CdLa (Cmcm) | PBEsol | ΔE$_{f}$ -0.3 eV per atom
AlNi$_{2}$Mg (P4/mmm) | BEEF-vdW | ΔE$_{f}$ -0.4 eV per atom
Ru$_{6}$Ti$_{2}$B (Fm$\bar{3}$m) | r2SCAN+SOC | ΔE$_{f}$ -0.3 eV per atom
BiInTe$_{2}$ (R3m) | MACE-MPA-0 (machine-learned potential) | ΔE$_{f}$ -0.3 eV per atom